Compound  Space group  Functional  net transport spin polarization along the majority-spin direction [%]  Minimum plasma energy ħω_p over all directions [eV]  Intraband plasma frequency maximised over crystal directions [eV]  ρλ product [10⁻¹⁶ Ω m²]  Best-axis ρλ product [10⁻¹⁶ Ω m²]  Worst-axis ρλ product [10⁻¹⁶ Ω m²]
TiZr5Sc3  No. 189  r2SCAN  0.00  2.38  3.85  17.7  12.4  22.5